Crystal & Symmetry & System & Theory & Remark & Result \\
\hline
LiSr₂NTe & P4/mmm & - & SevenNet-l3i5 (machine-learned potential) & - & lowest optical phonon frequency at Γ (imaginary shown as negative) 72.27 cm⁻¹ \\
Ca₂SnGeSe₄ & P2/m & -2.25% biaxial strain in the (001) plane & DFT-PBEsol & without LO-TO splitting & top zone-centre optical mode 228 cm⁻¹ \\
Ag₂Ni₃As (silver nickel arsenide) & R3̄m & - & DFT-PBEsol & - & room-temperature resistivity 24.2 μΩ-cm \\
Pt & Cmcm & - & MS2 & - & density of states N(E) averaged over approximately E_F ± 0.2 eV 1.538 states/eV per atom; avg. Fermi velocity v_F 4.447 10⁵ m/s \\
TiPt₃S₃Se₅ & Pm & - & rVV10 & - & density of states N(E) averaged over approximately E_F ± 0.4 eV 0.296 states/eV per atom \\
HgSnSe & P3m1 & - & DFT (LDA) & - & E_form -0.19 eV atom⁻¹ \\
Ti-Co-Al-Ga compound Ti₄Co₂AlGa₅ & I4mm & - & DFT-PBEsol & - & net magnetic moment μ 0.07 μ_B/atom \\
K₂PbSnP₂ (potassium lead tin phosphide) & P3m1 & - & DFT-PBEsol & - & bulk modulus B 28 GPa \\
Ti-Cu-Zn-Al compound TiCu₄ZnAl₂ & P4/mmm & - & DFT (LDA) & - & density of states N(E) averaged over approximately E_F ± 0.2 eV 0.386 states/eV per atom \\
BaZnOTe & Cmcm & - & EV93 & doubtful & m_e* 0.25 m_0 \\
Mg₂AsI & R3m & - & MACE-MPA-0 (machine-learned potential) & - & volume per atom 29.2 Å^3/atom \\
Rb₂NaLiTe₂ (rubidium sodium lithium telluride) & P4̄m2 & - & DFT-PBEsol & - & theoretical bandgap energy 2.10 eV \\
InSbSeTe₂ & C2/m & on the lattice of BiSbSeTe2 & HSE06+D3(BJ) & - & theoretical bandgap energy 0.25 eV \\
Ta₅WN₆ (tantalum tungsten nitride) & P6̄ & - & PET-OMAD-S (machine-learned potential) & - & lowest optical phonon frequency at Γ (imaginary shown as negative) 152.4 cm⁻¹ \\
Au-Cu-Zn compound AuCu₂Zn & P4/mmm & - & HISS & without LO-TO splitting & top zone-centre optical mode 194 cm⁻¹ \\
orthorhombic lanthanum indate & - & -2.25% uniaxial strain along [100], other dimensions held & hybrid DFT (HSE06) & - & theoretical min. direct gap 4.511 eV; energy difference ΔE with respect to the unstrained lattice 5.751 meV per atom; uniaxial stress (tension positive) -5.928 GPa \\